Q: What does DFT (r2SCAN) give for VAl$_{4}$ (P2$_{1}$/m) (remark: the magnetic order is undecided)?
A: The maximum magnetic moment on an individual atom is 0.54 Bohr magnetons, the magnetization is 0.00 T, the abs(P(E$_{F}$)) is 0.00 % and the energy gain of the FM state over the most stable alternative spin configuration is -3 meV per magnetic atom.

Task: estimate the r²SCAN+rVV10 result for CsZnCoTe3 (C2221).
Answer: maximum magnetic moment on an individual atom 2.13 Bohr magnetons, magnetization 0.00 T, abs(P(E$_{F}$)) 0.00 % and energy gain of the FM state over the most stable alternative spin configuration -46 meV per magnetic atom

Task: estimate the r²SCAN+rVV10 result for Ru$_{2}$ZnSn (Fm-3m) (remark: the magnetic order is undecided).
Answer: maximum magnetic moment on an individual atom 0.21 Bohr magnetons, magnetization 0.08 T, abs(P(E$_{F}$)) 37 % and energy gain of the FM state over the most stable alternative spin configuration 2 meV per magnetic atom

Q: What does DFT (r2SCAN) give for Fe$_{3}$Al$_{3}$Si$_{2}$ (P-1)?
A: The maximum magnetic moment on an individual atom is 0.83 Bohr magnetons, the magnetization is 0.00 T, the abs(P(E$_{F}$)) is 0.00 % and the energy gain of the FM state over the most stable alternative spin configuration is -16 meV per magnetic atom.